DFT-r2SCAN gives IrAgCu2 (Pmm2) a theoretical density of 12.85 g/cm³, an average nearest-neighbor distance of 2.610 Å, a lattice parameter a of 2.633 Å, a cell length b of 4.544 Å, a cell parameter along the c axis of 4.614 Å and an average nearest-neighbor distance at the 12-coordinate Ir site of 2.700 Å.
MACE-MPA-0 (machine-learned potential) predicts that RbCrF6 (R-3) (remark: doubtful; without LO-TO splitting) has an ω_max(Γ) of 570 1/cm.
LDA+U predicts that IrCoSb2Te2 (No. 4) (remark: doubtful: the gap is so narrow that the bands may be inverted) has an electron band mass of 0.75 m₀.
DFT-r2SCAN gives RhIrSrO6 (No. 149) (remark: without LO-TO splitting) an ω_max(Γ) of 690 1/cm.
PET-OMat-S (machine-learned potential) gives AuGa5Te8 (P-42m) a c44 of 18.72 GPa, a ν_H of 0.263, a polycrystalline longitudinal sound velocity of 2.891 km s⁻¹, an isotropic aggregate V_S of 1.639 km s⁻¹ and a θ_D^el of 170.6 K.
DFT-HSE06 predicts that Al2CuCo3 (No. 99) (remark: doubtful: it relaxed to a cell whose proportions differ from the given one's by over 8%) has a minimum optical phonon frequency ω_min at the Γ point (imaginary modes negative) of 96.33 1/cm.
vdW-DF predicts that Mg2SrSi2 (No. 139) has a formation energy from the elements of -0.40 eV atom⁻¹.
rVV10 predicts that Mo3TiS4Te4 (No. 156) (uniaxial strain ε = -1% along [11-20]) (remark: without LO-TO splitting) has an ω_max(Γ) of 403 1/cm.